Calculated properties

formula	system	theory	remark	harmonic vibrational wavenumber ν̃ [cm⁻¹]
Si(100)-(2×1):H with one H bonded to each Si of every dimer	band of the wag of CH2 bonded to C and N (mixed with the umbrella of CH3 bonded to C; one mode per cell) at the reacting site after the step Si-H* + Hf(NEtMe)4 → Si-NEtMe* + HfH(NEtMe)3, simulation cell of 1.2 nm²	DFT-PBEsol	the product may have lower forms	1315